Simulation summary

Calculations on CoMoVTi (No. 216) with LDA yield an E_form of -0.25 eV atom⁻¹.
Calculations on LiSnP (P3m1) with LDA yield an E_form of -0.33 eV atom⁻¹.
Calculations on Pb2SnBr6 (R-3m) with r²SCAN (remark: doubtful: it includes the strain energy of another functional's geometry) yield an E_form of -1.10 eV atom⁻¹.
Calculations on GaSc2YC (No. 123) with SevenNet-l3i5 (machine-learned potential) yield an E_form of -0.63 eV atom⁻¹.